Computed values

Crystal, Symmetry, Functional, Remark, Electronic thermal conductivity at 300 K from the Wiedemann–Franz law (PBEsol) [W/(m K)], Bulk modulus divided by modulus of rigidity, Longitudinal elastic wave velocity (vl) [km/s], Transverse speed of sound [km/s], Average sound velocity [km/s], Debye temperature θD [K], Minimum lattice thermal conductivity κ_min [W/(m K)]
Eu1 Rh2, Fd3̄m, r2SCAN, "metallic, and in good metals electrons carry most of the heat", 28, 2.88, 4.29, 2.09, 2.35, 266, 0.68